1. Ga5As3S3 [Pmm2, No. 25], electron carriers: r²SCAN + spin-orbit coupling maximum power factor per unit relaxation time (PF/τ) for Seebeck magnitudes ≥ 100 μV/K at 300 K 2.6 ×10¹⁰ W/(m K² s), maximum power factor per unit relaxation time (PF/τ) for Seebeck magnitudes ≥ 100 μV/K at 600 K 11 ×10¹⁰ W/(m K² s), maximum power factor per unit relaxation time (PF/τ) for Seebeck magnitudes ≥ 100 μV/K at 900 K 26 ×10¹⁰ W/(m K² s)
2. indium antimonide-I, at 300 kelvin: r²SCAN+rVV10 Λ_median of heat-carrying phonons 320 nm, median phonon group velocity (heat-carrying modes) 1.9 km s⁻¹, median τph (heat carriers) 140 ps